When V_O with 2 added F near the a-Al2O3/a-InGaZnO4 interface (5.1 Å deep in a-Al2O3, measured from interface 1) is calculated with HSE (remark: one site in one model; a nearby site is lower; a lower state of another sort isn't counted; a lower structure may be missing; not checked against measurements), the binding energy (positive if bound) relative to 2 separate atoms of interstitial F 4.2 Å into the amorphous Al2O3 (Fermi level at the VBM of amorphous InGaZnO4) is 2.61 eV, the binding energy (positive if bound) relative to 2 separate atoms of interstitial F 4.2 Å into the amorphous Al2O3 (Fermi level at mid-gap of amorphous InGaZnO4) is 2.61 eV and the binding energy (positive if bound) relative to 2 separate atoms of interstitial F 4.2 Å into the amorphous Al2O3 (Fermi level at the CBM of amorphous InGaZnO4) is 2.61 eV.